First-principles data

Compound, Symmetry, Method, Result
YTi4Co5, P4/mmm, r²SCAN, Y 4d electron count per atom (filled states) 2.4; occupied Y 4d band center relative to the Fermi level -2.16 eV; Ti 3d electron count per atom (filled states) 2.9; occupied Ti 3d band center relative to the Fermi level -2.29 eV; Co 3d electron count per atom (filled states) 7.8; occupied Co 3d band center relative to the Fermi level -2.46 eV
MoCr10C3, Fm-3m, r²SCAN, Mo 4d electron count per atom (filled states) 5.2; occupied Mo 4d band center relative to the Fermi level -2.44 eV; Cr 3d electron count per atom (filled states) 5.0; occupied Cr 3d band center relative to the Fermi level -2.35 eV; C 2p electron count per atom (filled states) 3.5; occupied C 2p band center relative to the Fermi level -4.76 eV
LuYTe3, C2, r2SCAN+rVV10, Lu 5d electron count per atom (filled states) 2.0; Lu 4f electron count per atom (filled states) 14; centroid of the occupied Lu 4f PDOS (E_VBM = 0) -5.10 eV; Y 4d electron count per atom (filled states) 1.9; Te 5s electron count per atom (filled states) 1.7; centroid of the occupied Te 5s PDOS (E_VBM = 0) -10.63 eV
CaSO4·2H2O, C2/c, r2SCAN+rVV10, H 1s electron count per atom (filled states) 0.3; centroid of the occupied H 1s PDOS (E_VBM = 0) -6.85 eV; S 3p electron count per atom (filled states) 1.2; centroid of the occupied S 3p PDOS (E_VBM = 0) -5.77 eV; O 2p electron count per atom (filled states) 5.0; centroid of the occupied O 2p PDOS (E_VBM = 0) -2.78 eV
Mg2MnCr3S8, R-3m, r²SCAN, Mn 3d electron count per atom (filled states) 5.2; occupied Mn 3d band center relative to the Fermi level -3.71 eV; Cr 3d electron count per atom (filled states) 4.6; occupied Cr 3d band center relative to the Fermi level -2.85 eV; S 3p electron count per atom (filled states) 4.9; occupied S 3p band center relative to the Fermi level -3.57 eV
rutile platinum dioxide, P4_2/mnm, r²SCAN, Pt 5d electron count per atom (filled states) 7.6; occupied Pt 5d band center relative to the Fermi level -4.71 eV; O 2p electron count per atom (filled states) 4.9; occupied O 2p band center relative to the Fermi level -4.94 eV
MgNi7Sb2, I4/mmm, r²SCAN, Ni 3d electron count per atom (filled states) 9.0; occupied Ni 3d band center relative to the Fermi level -1.76 eV; Sb 5s electron count per atom (filled states) 1.6; occupied Sb 5s band center relative to the Fermi level -10.33 eV; Sb 5p electron count per atom (filled states) 3.6; occupied Sb 5p band center relative to the Fermi level -4.24 eV
zinc orthotellurate (Zn3TeO6), P2_1/c, r²SCAN, O 2p electron count per atom (filled states) 5.2; centroid of the occupied O 2p PDOS (E_VBM = 0) -2.79 eV
NaPd3Sn2, P6mm, r²SCAN, Pd 4d electron count per atom (filled states) 9.4; occupied Pd 4d band center relative to the Fermi level -3.13 eV; Sn 5s electron count per atom (filled states) 1.4; occupied Sn 5s band center relative to the Fermi level -7.98 eV; Sn 5p electron count per atom (filled states) 2.7; occupied Sn 5p band center relative to the Fermi level -3.30 eV
Cs3SrPu2O9, Cm, r2SCAN+U, Cs 5p electron count per atom (filled states) 5.9; centroid of the occupied Cs 5p PDOS (E_VBM = 0) -6.86 eV; Pu 6d electron count per atom (filled states) 1.7; centroid of the occupied Pu 6d PDOS (E_VBM = 0) -3.63 eV; Pu 5f electron count per atom (filled states) 4.7; centroid of the occupied Pu 5f PDOS (E_VBM = 0) -2.34 eV
TiNb3Ga2, Cmmm, r²SCAN, Ga 4p electron count per atom (filled states) 2.3; occupied Ga 4p band center relative to the Fermi level -2.73 eV
La2B3Br, P-6m2, r²SCAN, Br 4p electron count per atom (filled states) 5.3; occupied Br 4p band center relative to the Fermi level -6.30 eV
Th3Au2Si4, C2/m, r²SCAN, Si 3p electron count per atom (filled states) 2.9; occupied Si 3p band center relative to the Fermi level -3.67 eV
C26H12N4S2, P-1, r2SCAN+rVV10, C 2p electron count per atom (filled states) 2.7; centroid of the occupied C 2p PDOS (E_VBM = 0) -5.35 eV; H 1s electron count per atom (filled states) 0.7; centroid of the occupied H 1s PDOS (E_VBM = 0) -6.20 eV; N 2p electron count per atom (filled states) 3.5; centroid of the occupied N 2p PDOS (E_VBM = 0) -3.97 eV
Ag3SF6, Cmc2_1, r2SCAN+rVV10, Ag 4d electron count per atom (filled states) 9.9; occupied Ag 4d band center relative to the Fermi level -3.69 eV; S 3p electron count per atom (filled states) 1.8; occupied S 3p band center relative to the Fermi level -9.23 eV; F 2p electron count per atom (filled states) 5.4; occupied F 2p band center relative to the Fermi level -6.06 eV
Cs2Pb3S4, C2/c, r2SCAN+rVV10, Cs 5p electron count per atom (filled states) 6.0; centroid of the occupied Cs 5p PDOS (E_VBM = 0) -8.49 eV; Pb 6s electron count per atom (filled states) 1.9; centroid of the occupied Pb 6s PDOS (E_VBM = 0) -7.07 eV; Pb 6p electron count per atom (filled states) 1.7; S 3p electron count per atom (filled states) 4.8
Co3Au2Ga8, Cmmm, r²SCAN, Co 3d electron count per atom (filled states) 8.0; occupied Co 3d band center relative to the Fermi level -1.77 eV; Au 5d electron count per atom (filled states) 9.5; occupied Au 5d band center relative to the Fermi level -5.65 eV; Ga 4s electron count per atom (filled states) 1.1; occupied Ga 4s band center relative to the Fermi level -7.04 eV
Cs3ThNp2Se6, C2/m, r2SCAN+rVV10, Cs 5p electron count per atom (filled states) 6.0; occupied Cs 5p band center relative to the Fermi level -10.56 eV; Th 6d electron count per atom (filled states) 2.4; Th 5f electron count per atom (filled states) 0.6; occupied Th 5f band center relative to the Fermi level -3.26 eV; Np 6d electron count per atom (filled states) 2.0
cubic BaPtAs, -, r2SCAN+rVV10, Ba 5p electron count per atom (filled states) 6.0; occupied Ba 5p band center relative to the Fermi level -13.83 eV; Pt 5d electron count per atom (filled states) 9.2; occupied Pt 5d band center relative to the Fermi level -3.52 eV; As 4s electron count per atom (filled states) 1.7; occupied As 4s band center relative to the Fermi level -11.52 eV
AcMoO4, I4_1/a, r2SCAN+U, Ac 6d electron count per atom (filled states) 1.0; centroid of the occupied Ac 6d PDOS (E_VBM = 0) -4.97 eV; Ac 5f electron count per atom (filled states) 0.4; centroid of the occupied Ac 5f PDOS (E_VBM = 0) -4.35 eV; Mo 4d electron count per atom (filled states) 3.6; centroid of the occupied Mo 4d PDOS (E_VBM = 0) -5.33 eV
Ba2Mg12Al5, R-3m, r²SCAN, Ba 5p electron count per atom (filled states) 6.0; occupied Ba 5p band center relative to the Fermi level -13.71 eV; Al 3p electron count per atom (filled states) 3.1; occupied Al 3p band center relative to the Fermi level -2.73 eV
LaZn2AlGe, P4/nmm, r²SCAN, Al 3p electron count per atom (filled states) 2.6; occupied Al 3p band center relative to the Fermi level -3.34 eV; Ge 4s electron count per atom (filled states) 1.5; occupied Ge 4s band center relative to the Fermi level -9.31 eV; Ge 4p electron count per atom (filled states) 3.6; occupied Ge 4p band center relative to the Fermi level -3.31 eV
Ba4NpPu3O12, R-3, r2SCAN+U, Pu 6d electron count per atom (filled states) 1.5; centroid of the occupied Pu 6d PDOS (E_VBM = 0) -3.80 eV; Pu 5f electron count per atom (filled states) 4.8; centroid of the occupied Pu 5f PDOS (E_VBM = 0) -1.56 eV; O 2p electron count per atom (filled states) 4.9; centroid of the occupied O 2p PDOS (E_VBM = 0) -3.04 eV
ZrMn5Ga7, Imm2, r²SCAN, Zr 4d electron count per atom (filled states) 3.1; occupied Zr 4d band center relative to the Fermi level -2.26 eV; Mn 3d electron count per atom (filled states) 5.8; occupied Mn 3d band center relative to the Fermi level -2.50 eV; Ga 4s electron count per atom (filled states) 1.2; occupied Ga 4s band center relative to the Fermi level -6.77 eV